Simulation summary

Task: estimate the GGA-PBEsol result for scandium aluminum nitride (Sc5Al3N8) (space group No. 166).
Answer: Debye temperature (elastic) 923.5 K